DFT results

crystal  space group  case  theory  remark  result
CuN9Ta8  R3m, No. 160  well-separated dopants  PET-OMAD-S (machine-learned potential)  -  interaction energy of the pair (negative for attraction) -0.085 eV
ordered Mg0.5Cd0.5Se  Pmc2_1, No. 26  V_Se^0 center (site 1 of 2), supercell size: 32 atoms, reference: pure elements  DFT (PBEsol)  -  formation energy 3.07 eV
CuNbRu2  P4/mmm, No. 123  Ru_Cu^0 center, supercell size: 32 atoms, reference: pure elements  BEEF-vdW  doubtful: it includes the strain energy of another functional's geometry  formation energy -0.28 eV
Co3CuPt4 (1 1 0)  P4/mmm, No. 123  5.7 Å thin film  hybrid DFT (HSE06)  doubtful: the cells may be in different spin or electronic states, so their differences needn't come from the stated change  density of states within about 0.2 eV of the Fermi level 0.346 states/eV per atom; spin polarisation near the Fermi level -29.72 %; largest spin moment on one atom 2.576 μB
Ni4AgAl5  P4/mmm  -  r2SCAN+rVV10  -  formation energy -0.54 eV/atom
CaLa5 (1 1 0)  P4/mmm, No. 123  7.7 Å thin film  HSEsol  -  work function 2.86 eV
Co2Se2Tl (1 0 1)  I4/mmm, No. 139  3.6 Å thin film  BEEF-vdW  doubtful: it includes the strain energy of another functional's geometry  surface energy 0.49 J/m2
MoO8VW2  Cmmm, No. 65  -  PET-OMat-S (machine-learned potential)  doubtful: it relaxed to a cell whose proportions differ from the given one's by over 8%  shear modulus (Hill average) 84.15 GPa; Young's modulus (Hill average) 222.4 GPa; Poisson's ratio (Hill average) 0.322; longitudinal speed of sound in a polycrystal 6.550 km/s; transverse speed of sound in a polycrystal 3.359 km/s; elastic Debye temperature 490.3 K